Simulation summary

crystal; space group; case; theory; formation energy [eV per atom]; expt.
LiV₃Au₂H₄; P4/mmm; no spin; r2SCAN; -0.20; -
KLiCdSe₂; P3m1; -; r2SCAN+rVV10; -1.19; -
MgPdPt3In3; R-3m; -; PBEsol; -0.55; -
Sr₂Mg₂SbAs₃; Imm2; -; r2SCAN+rVV10; -1.00; -
Sr₄Re₇O₂₈Br; P-4; no spin; r2SCAN; -2.18; -
vanadium pentoxide (V₂O₅); Cmm2; -; r2SCAN; -2.44; V2O5 (Pmmn): formation enthalpy -373 kcal/mol (298 K)
CsGeBr3; Cmcm; -; r2SCAN+rVV10; -1.24; -
KAsS2; C2/c; -; r2SCAN+rVV10; -0.75; -
gallium selenide (GaSe); P2/m; -; r2SCAN+rVV10; -0.59; GaSe (phase not stated): formation enthalpy -161.2 kJ/mol
Hg₂SCN; C2/m; -; optB88-vdW; 0.23; -
CeCl₂F₆; C2; -; r2SCAN+rVV10; -2.32; -
alumina (Al₂O₃); Cmc2₁; -; HSE06; -3.08; Al2O3 (phase not stated): formation enthalpy -398 kcal/mol (298 K)
MgRuSb; P4/nmm; -; r2SCAN; -0.36; -
thallium selenite (Tl₂SeO₃); P-3; -; r2SCAN+rVV10; -0.90; -
zinc phosphorus trisulfide (Zn₂P₂S₆); C2/m; -; r2SCAN+D4; -0.53; -
alpha-potassium nitrate; -; -; r2SCAN; -1.06; formation enthalpy -494.5 kJ/mol (niter, 298 K)